According to ωB97X-D3(BJ), the gas-phase reaction Si(CH3)2(N(CH3)2)2 + Si(O)(OSiH3)3 → Si(CH3)2(N(CH3)2)(N(CH2)(CH3)) + Si(OH)(OSiH3)3 (second reactant: a molecular model of a non-bridging oxygen, which is an Si-O radical; surface modeled: silica) has a distance between the newly bonded O and H atoms in the second product of 0.96 Å, a Mayer bond order of the new O-H bond in the second product of 0.93 and a Hirshfeld partial charge on O at the reaction center of the second product of -0.31 e.

At the r2SCAN level, Er_Zr in baddeleyite (ZrO₂) (remark: this charge state isn't settled) shows a QTAIM charge of the Er atom with the defect in the +1 charge state of 2.19 e.

At the r2SCAN+rVV10 level, the reaction N-H* + Ru(chd)(CO)3 → N-Ru(CO)3(chd·H)* (with further changes of bonds; Ru(chd)(CO)3 = tricarbonyl(1,3-cyclohexadiene)ruthenium) on AlN(0001) with 75% of the surface Al atoms bearing NH₂ and 25% bearing NH₃ (slab cell with a surface area of 1.00 nm²) (remark: includes a surface proton's move; other bonds change too; the polar slab has an unscreened field) shows a H–C bond length of the newly formed bond in the product of 1.09 Å and a Ru–N bond length of the newly formed bond in the product of 2.31 Å.

At the LAK on r2SCAN geometries level, an O atom (bonded to 3 In and 1 Zn at 2.05 to 2.28 Å) in a-In-Zn-O (cation ratio In:Zn = 5:1) (sample 2, generated by quenching, no defect introduced) (remark: such values missed their lab check; a learned potential made the glass) shows a nuclear quadrupole coupling constant C_Q of ¹⁷O of 2.91 MHz.

According to HSE06-D3(BJ)//r2SCAN+rVV10 with a ωB97M-V cluster correction, the etch step (*C)3SiH + H2O(g) → (*C)3Si(OH) + H2(g) (H2O replacing H) on 4H-SiC(0001):H (1 H per top Si) (0.98 nm² slab model) (remark: not checked against measurements; on the hexagonally stacked one of this polytype's two terraces) has an E_ads = E(surface + reactant) − E(surface) − E(reactant) of -0.11 eV, a reaction energy from separated reactants to separated products of -0.90 eV, a ΔE (separated reactants → adsorbed products) of -0.95 eV and an energy required to desorb the volatile reaction product of 0.06 eV.

At the RPBE//r2SCAN+rVV10 level, the etch step (*O)3TiF + HF(g) + H2O(g) → (*O)2TiF2···*OH + H2O(g) (HF adding across the Ti-O back bond, with H2O as the proton's relay; Ti in place of the reacting Si atom) on α-cristobalite SiO2(101) with 4.9 single silanols per nm² (1.63 nm² cell) (remark: r2SCAN+rVV10 missed its lab check on barriers) shows a transition state energy ETS referenced to the free reactants of -0.45 eV and a reverse activation energy relative to the adsorbed products of 0.11 eV.

At the r2SCAN level, an O atom (bonded to 4 Zn; to 5 Zn without the defect; 2.96 Å from the defect) at an O vacancy (charge 0; the missing O was bonded to 4 Zn; nearest metals Zn at 1.4 Å, Zn at 1.7 Å, Zn at 2.1 Å, Zn at 2.5 Å and Zn at 3.6 Å) in a-In-Zn-O (cation ratio In:Zn = 1:5) (remark: such values missed their lab check; a learned potential made the glass) shows a nuclear quadrupole coupling constant C_Q of ¹⁷O of 1.64 MHz and an asymmetry parameter η of the electric field gradient tensor of 0.75.

According to HSE06 on r2SCAN geometries, a Ga atom (bonded to 5 O; 3.71 Å from the defect) at interstitial H (charge -1; as H on metal; nearest metals Ga at 1.6 Å, Zn at 1.8 Å, Ga at 2.9 Å, Ga at 3.2 Å and Zn at 3.2 Å) in a-Ga-Zn-O (cation ratio Ga:Zn = 2:1) (remark: such values missed their lab check; a learned potential made the glass; usually not the lowest form at this charge; includes a lasting rearrangement of the glass) has a NQCC C_Q for Ga-71 of -14.0 MHz.

At the r2SCAN+rVV10 level, wurtzite GaN alloyed with Lu at 25% of the cation sites (0 GPa, Ga₃₆Lu₁₂N₄₈ quasirandom supercell, single configuration) (remark: not checked against measurements) shows a static dielectric constant perpendicular to c at fixed strain of 10.27 and a static dielectric constant parallel to c at constant strain, ε∥^S of 12.32.

At the RPBE level, the Σ11 (113)[1-10] symmetric tilt grain boundary in fcc Au (remark: not checked against measurements) shows an ideal work of separation of 1.22 J/m².

At the B2GP-PLYP-D3(BJ)//ωB97X-D3(BJ) level, the gas-phase dissociation RuH2 → RuH + H (remark: not checked against measurements) shows a BDE at 0 K of 2.52 eV.

According to LC-ωPBE-D3(BJ)/SMD//B3LYP-D4, the cleavage of the Si–O bond by aqueous H₂F₃⁻ in the Si(OH)₃-OSi(OH)₃ cluster model of SiO₂ (3 additional explicit water molecules, 1 M etchant, associative mechanism) (remark: this method missed its lab check) has a Gibbs free energy of the reactant complex relative to the separated reactants at 25 °C of 2.7 kJ mol⁻¹, a ΔG of TS1 for Si-F bond formation at 25 °C with respect to the separate reactants of 37.3 kJ mol⁻¹, a free energy of the adduct intermediate relative to the isolated reactants at 25 °C of 23.6 kJ mol⁻¹, a ΔG(TS2, Si–O cleavage + H transfer) vs. separated reactants at 25 °C of 40.0 kJ mol⁻¹ and a Gibbs free energy of the product complex relative to the separated reactants at 25 °C of -5.1 kJ mol⁻¹.

According to RPBE//rev-vdW-DF2, CHCH(O)CHCHC(a) → CCHCHCHO(a) + CH(a) on the tungsten (110) surface has a reaction barrier measured from the adsorbed reactant of 0.34 eV.

At the BEEF-vdW + harmonic transition-state theory on rescaled rev-vdW-DF2 geometries and vibrations level, H migration toward the interior of NiSi at its Ni/Si-terminated (111) facet (axes b < a < c, 1.3 H atoms/nm², from its most stable site up to 2.15 Å deep to that 2.15 to 4.3 Å deep, no tunneling) (remark: not checked against measurements) shows a log10 k (k in s⁻¹) at 200 °C of 8.8, a log10 k (k in s⁻¹) at 300 °C of 9.6 and a log10 k (k in s⁻¹) at 400 °C of 10.2.

At the HSE06 on r2SCAN+rVV10 geometries level, wurtzite Al₀.₇₅Sc₀.₂₅N alloyed with Y at 8.33% of the cation sites ((0001) thin film, -3% epitaxial strain, one Al₃₂Sc₁₂Y₄N₄₈ SQS supercell, lowest unconstrained path found for ferroelectric switching of 48 f.u.) shows a calculated energy gap (at the transition state) of 4.26 eV.

At the r2SCAN molecular dynamics level, one impact of a neutral 25 eV Ar atom on H-terminated Si(100)-(2×1) (one H per dimer atom) (incident along the normal, on a line that passes 0.35 Å from H 1.4 Å above the top and 0.28 Å from Si at the top, slab at 0 K, depths below the host's highest atom, negative above it) (remark: one trajectory, not a mean) shows a projectile kinetic energy at 34.7 fs of 5.42 eV, a projectile kinetic energy at 56.9 fs of 0.87 eV, a projectile kinetic energy at 116.4 fs of 0.91 eV, a projectile kinetic energy at 182.6 fs of 0.34 eV, a projectile kinetic energy at 291.3 fs of 0.80 eV and a projectile kinetic energy at 353.5 fs of 0.81 eV.

According to r2SCAN, monoclinic (P21/c) Hf₀.₅Zr₀.₅O₂ where La and Gd occupy 3.12% and 3.12% of the cation sites and compensating vacancies occupy 1.56% of the O sites (0 GPa, Hf₁₅Zr₁₅LaGdO₆₃ quasirandom supercell, single configuration) has a ⟨ε^S⟩, static relative permittivity of 19.4, a minimum principal value of the static relative permittivity tensor at fixed strain of 16.3, an intermediate principal static κ at fixed strain of 20.4 and an ε_max^S (static, largest principal value) of 21.5.

According to r2SCAN-D4//ωB97X-D3(BJ), the gas-phase dissociative ionization e⁻ + CF3OCHF2 → CF3OCHF⁺ + F + 2 e⁻ (parent molecule: difluoromethyl trifluoromethyl ether) has a thermochemical threshold at 0 K of 13.05 eV.

According to HSE06 on r2SCAN+rVV10 geometries, t-phase HfO₂ (space group P42/nmc) with 3.12 cation% La and 3.12 cation% Nb (0 GPa, Hf₃₀LaNbO₆₄ quasirandom supercell, single configuration) (remark: not checked against measurements; the tetragonal cell is distorted, and is tetragonal only on average) has an offset of the highest occupied level from that of the polar Pca2_1 phase, aligned at the anions of 0.02 eV and a lowest unoccupied level relative to that of the polar Pca21 phase, aligned at the anions of 0.11 eV.

According to rev-vdW-DF2, an adlayer of Cp on Al-terminated γ-TiAl(110) (lateral cell area: 1.83 nm²) (remark: the surface itself rearranges) has a WF at 4.9 per nm² of 4.47 eV and a layer-averaged Bader charge of the adsorbates at a surface density of 4.9 nm⁻² of -1.01 e.

At the scalar-relativistic Hartree-Fock level, a single gas-phase pair of neutral Cl and Fe atoms (unrestricted formalism, lowest electronic state obtained) (remark: unlike r2SCAN's) shows a number of unpaired electrons (nα − nβ) at r = 1.5 Å of 5, a number of unpaired electrons (nα − nβ) at r = 1.6 Å of 5 and a number of unpaired electrons (nα − nβ) at r = 1.8 Å of 5.

According to r2SCAN, a Zn atom (bonded to 4 O at 1.90 to 2.10 Å) in InGaZnO₄ in a low-density amorphous state at 4.75 g/cm³ (sample 2, generated by quenching, no defect introduced) (remark: such values missed their lab check; a learned potential made the glass) has a C_Q(⁶⁷Zn) of 34.1 MHz and an asymmetry parameter η of the electric field gradient tensor of 0.89.

At the ωB97M-V//ωB97X-D3(BJ) level, gaseous GaMe(vinyl) (name: methyl(vinyl)gallium) shows an rms radius of the orbital vacated by ionization without geometry relaxation of 1.9 Å.

According to r2SCAN, Ti₂InC MAX phase (remark: not checked against measurements) has a Sharvin conductance per unit area through the (0001) plane of 0.142 ×10¹⁵ S/m², a Sharvin conductance per unit area through the (101̄0) plane of 0.466 ×10¹⁵ S/m², a Sharvin conductance per unit area through the (112̄0) plane of 0.437 ×10¹⁵ S/m², a Sharvin conductance per unit area through the (101̄1) plane of 0.460 ×10¹⁵ S/m² and a ballistic conductance per area, mean over all planes of 0.379 ×10¹⁵ S/m².

At the harmonic transition-state theory on RPBE//rev-vdW-DF2 level, the reaction SiH2Br* → SiH2* + Br* on Si-terminated hexagonal MoSi2(10-11) shows a log10 of the forward rate constant in s⁻¹ at 200 °C of 11.6, a log10 of the forward rate constant in s⁻¹ at 300 °C of 11.8 and a log10 of the forward rate constant in s⁻¹ at 400 °C of 11.9.

According to r2SCAN-D4//ωB97X-D3(BJ), the gas-phase dissociative ionization e⁻ + SrBr2 → SrBr + Br⁺ + 2 e⁻ (remark: not checked against measurements) has a thermochemical threshold at 0 K of 16.18 eV.

At the r2SCAN level, Ge-substituted wurtzite Al₀.₆₇Sc₀.₃₃N (cation-site fraction 12.5%) with compensating cation vacancies (cation-site fraction 4.17%) (0 GPa, Al₂₄Sc₁₆Ge₆N₄₈ quasirandom supercell, single configuration) shows a vL along c at constant D of 8.30 km/s.

According to PBE0-D3(BJ), the gas-phase reaction [BMe2(SH)]2 → 2 BMe2(SH) (remark: not checked against measurements) has a reaction enthalpy for dissociation at 298 K of 34.0 kJ mol⁻¹ and a ΔS of reaction at T = 298 K and p = 1 bar of 222 J/(mol K).

At the optB88-vdW//r2SCAN+rVV10 level, the reaction Mo(CO)6 → Mo(CO)5* + CO* at a full inhibitor layer of bis(dimethylamino)dimethylsilane (bound by SiMe2(NMe2)2 → SiC6H17N2* + ½ H2; 2.0 per nm²) on bare molybdenum(110) (slab cell with a surface area of 1.54 nm²) (remark: not checked against measurements; from a constrained structure, not a true saddle; the inhibitors move aside, over an unknown barrier; the top may be a constrained point on the way into the layer) shows a ΔETS (vs. separated reactants) of 0.22 eV and a shift of the transition-state energy by the inhibitor, inhibited less uninhibited surface, each at its best site of 4.54 eV.

According to r2SCAN, hafnium-site vanadium in monoclinic HfO₂ (overall spin moment 2 μB when the defect charge is -1, 3 μB when it is -2) (remark: the host also self-traps holes; such values missed their lab check) has a luminescence band width at 0 K for capture of a hole by the defect with charge -2 of 0.50 eV.

At the ωB97M-V/SMD//B3LYP-D4 with no outer waters level, aqueous [Cu(C2H3N3)2(H2O)3]²⁺ (square pyramidal, doublet, ligand bound by 2 ring N, protonated at ring N ×2; ligand, in any protonation state: 1,2,4-triazole) shows a Cu–N(ring) Wiberg bond index of 0.25, a smallest Cu–O(water) Wiberg bond index (WBI) of 0.07 and a WBI_max(Cu–OH₂) of 0.17.

According to r2SCAN+rVV10, HF on bare alpha-MoO₃(010) (molecular adsorbate, areal density 0.77 nm⁻²) has a substrate deformation energy E_def,sub of 0.04 eV, an energy cost of distorting the adsorbate from its free geometry to its adsorbed geometry of 0.00 eV, an adsorbate-surface interaction energy relative to the deformed fragments of -0.34 eV, a nonlocal vdW term of the adsorption energy of -0.10 eV, a zero-point energy change upon adsorption (ΔZPE) of 0.06 eV and a highest normal-mode wavenumber of the adsorbate in the harmonic approximation of 3856 cm-1.